Simulation summary

r²SCAN run on (100) O5Sb2Si surface (Cmc21, no. 36) finished: surface energy σ = 0.0 J/m2
HSE run on ZnBe8(SeO5)(SeO4)8 (P1) finished: calculated band gap with SOC = 4.73 eV, calculated density = 3.13 g/cc, energy above the convex hull of competing phases = 45 meV per atom
r2SCAN+rVV10 run on Ca3Cd2O5 (R-3m, no. 166) finished: heat of formation = -2.5 eV per atom
r²SCAN run on AlCu2Mg3 (Fd-3m, no. 227) finished: atomic volume = 16 Å3/atom
r²SCAN run on N5V4 (I4/m, no. 87) finished: heat of formation = -1.1 eV per atom
GGA-PBEsol run on NpPt3 (P63/mmc, no. 194) finished: shear modulus G = 39 GPa, E-modulus = 109 GPa
r²SCAN run on Cl4HgMg3S2 (C2/m, no. 12) finished: net magnetic moment μ = 0.0 μ_B/atom
r2SCAN+D4 run on (0001) BiSe surface (R-3m, no. 166) finished: electron work function = 5.7 eV